Compound; Symmetry; Functional; Result
Sr3NiSn3; C2/m; r2SCAN; electronic density of states at the Fermi level N(E_F) 0.46 per eV per atom
Cd1 Hg1 Te2; Pnma; r2SCAN+rVV10; "hull distance 126 meV/atom; atomisation energy per atom 1.98 eV/atom; calculated density 5.89 g/cm³; SOC-corrected formation energy -0.216 eV/atom"
meridianiite (MgSO₄·11H₂O); -; r2SCAN + spin-orbit coupling; "magnitude of the valence-band spin splitting 0.00 meV; VB spin-splitting coefficient α 0.00 eV Å; spin splitting Δ_CB 0.00 meV; k-linear conduction-band spin-splitting coefficient 0.00 eV Å"
Al3 Pt2 Zn1; Pmc2₁; r2SCAN; resistivity × MFP, worst axis 26.9 ×10⁻¹⁶ Ω m²
Ag1 Co1 Pd2; R-3m; r2SCAN; "first-neighbor distance r(Co–Pd) 2.60 angstrom; shortest Ag–Ag bond length 2.76 angstrom"
tetragonal potassium acid fluoride; -; r2SCAN; "mean net atomic charge of K from Bader analysis 0.90 e; mean net atomic charge of H from Bader analysis 0.73 e; mean net atomic charge of F from Bader analysis -0.81 e"
In1 Zn8; I4/mmm; r2SCAN; "reflectivity for light of wavelength 450 nm 77 %; reflectivity for light of wavelength 550 nm 83 %; reflectivity for light of wavelength 633 nm 97 %; reflectivity for light of wavelength 650 nm 97 %"
ScZn12; I4/mmm; r2SCAN; electronic density of states at the Fermi level N(E_F) 0.19 per eV per atom
Ca2 Pd5 Sb2; P4/mmm; r2SCAN; mean atomic volume 20.5 A^3/atom
CaLaPd4Al2; P-6m2; r2SCAN; "real part of the dielectric constant at a wavelength of 633 nm -6.0; ε_2 at 633 nm 8.0"
As2 Rh5 Sr1; Immm; r2SCAN; "first-neighbor distance r(Rh–As) 2.35 angstrom; first-neighbor distance r(Sr–As) 3.19 angstrom"
Bi2 Pm1 S6 Tl3; C2/m; r2SCAN+rVV10; "electron effective mass along an axis tilted 7 degrees from [10−1] 0.17 m₀; electron m* (∥ b) 0.36 m₀; electron effective mass along an axis tilted 12 degrees from [101] 0.38 m₀"